Calculated properties

Calculations on a (001)-cut slab of Ag8Y3 (about 11 Å thick ({210} on the underlying cubic axes), with Cu for the outermost Ag) with PBEsol yield a D(E) averaged from about 0.2 eV below to about 0.2 eV above E_F of 0.559 states/eV per atom.
Calculations on CrNi4 (space group I4/m) with r2SCAN+SOC yield a D(E) averaged from about 0.2 eV below to about 0.2 eV above E_F of 1.189 states/eV per atom.
Calculations on a (110)-cut slab of CuGd (about 12 Å thick, with In for the outermost Cu) with HSE06 yield a D(E) averaged from about 0.2 eV below to about 0.2 eV above E_F of 0.502 states/eV per atom, a spin polarization near the Fermi level of 13.69 % and a maximum site-projected spin moment of 7.312 μ_B.
With HSE06, we obtain for the (100) face of Ge2LaRh4 (space group P42/mnm) (11.6 Å film) a D(E) averaged from about 0.2 eV below to about 0.2 eV above E_F of 0.431 states/eV per atom.
With HSE06, we obtain for the (11-20) face of AsAuN2V4 (space group P-6m2) (7.5 Å film) a D(E) averaged from about 0.2 eV below to about 0.2 eV above E_F of 0.443 states/eV per atom.
With PBEsol, we obtain for the (100) face of CaGa3Zn (space group I4mm) (6.2 Å film) a D(E) averaged from about 0.2 eV below to about 0.2 eV above E_F of 0.419 states/eV per atom.
Calculations on Ga4RhSc5 (space group P4/mmm) with r2SCAN+SOC (remark: doubtful) yield a D(E) averaged from about 0.2 eV below to about 0.2 eV above E_F of 0.415 states/eV per atom.
With r2SCAN+rVV10, we obtain for the (100) face of Cu2MnPt (space group I4/mmm) (5.5 Å film) a D(E) averaged from about 0.2 eV below to about 0.2 eV above E_F of 0.448 states/eV per atom, a spin polarization near the Fermi level of -21.25 % and a maximum site-projected spin moment of 4.378 μ_B.
Calculations on the (100) face of Ta8W (space group I4/mmm) (14.7 Å film) with PBEsol yield a D(E) averaged from about 0.2 eV below to about 0.2 eV above E_F of 0.883 states/eV per atom.
Calculations on the (100) surface of CaMnFeGe2 (space group I-4m2) (5.8 Å film) with HSE12s yield a D(E) averaged from about 0.2 eV below to about 0.2 eV above E_F of 0.314 states/eV per atom, a spin polarization near the Fermi level of -0.08 % and a maximum site-projected spin moment of 3.998 μ_B.
With WC, we obtain for the (100) face of Ga3V (space group I4/mmm) (3.7 Å film) a D(E) averaged from about 0.2 eV below to about 0.2 eV above E_F of 0.939 states/eV per atom and a maximum site-projected spin moment of 1.971 μ_B.
With HSE06, we obtain for ordered MgIn0.8Al0.2 (space group P4/mmm) a D(E) averaged from about 0.2 eV below to about 0.2 eV above E_F of 0.328 states/eV per atom.